Calculated properties

crystal, symmetry, theory, refractive index at 589 nm (at 15° from a), refractive index at 589 nm (nearly perpendicular to the ac plane), refractive index at 589 nm (at 29° from c)
LiTlPaTe3, P21/m, r²SCAN+rVV10 shifted to the HSE06 gap, 2.71, 2.90, 2.92